We ran r²SCAN shifted to the HSE06 gap on Sr₆YRhB₆O₁₈ (R3̄) and found that its RI at 589 nm (polarization ⊥ c) is 1.79 and its real part of the refractive index for E ∥ c at 589 nm is 1.81.

We ran r²SCAN on SnTaY (P4/nmm) and found that its formation energy is -0.5 eV/atom.

We ran r²SCAN on BaRh2GaAs (I4mm) and found that its avg. Bader vol. (Ba) is 26.3 Å3, its avg. Bader vol. (Rh) is 19.9 Å3, its avg. Bader vol. (Ga) is 19.2 Å3 and its avg. Bader vol. (As) is 21.6 Å3.

We ran r²SCAN+rVV10 on C7H6HgI2N2 (P21/c) and found that its nearest-neighbour N–H distance is 1.02 angstrom, its nearest-neighbour C–H distance is 1.08 angstrom, its nearest-neighbour C–N distance is 1.32 angstrom, its nearest-neighbour Hg–N distance is 2.32 angstrom and its nearest-neighbour Hg–I distance is 2.67 angstrom.